Calculated properties

According to transition-state theory on r2SCAN+rVV10 (no better than guessing on published processes), the initial uptake of tricarbonyl(trimethylenemethane)ruthenium with no inhibitor on Si(100)-(2×1) with H-Si-Si-H dimers versus OH-terminated amorphous SiO2 (4.1 groups/nm²) (precursor partial pressure 10 Pa) (remark: this method missed its lab check on sticking probabilities; first steps on ideal surfaces, not a film's selectivity; one patch of a glass that a learned potential made; the limits are for a further step that takes 1 s or no time; the reference surface relaxed to a lower form; the slab has a lower form; this approach missed its lab check on selectivity; uptake on H-terminated Si is rough) has a log10 relative uptake rate (H-terminated Si vs. SiO2, 350 °C, lower limit) of -6.1 and an upper limit of the log10 uptake rate ratio, H-terminated Si vs. SiO2, at 350 °C of -2.8.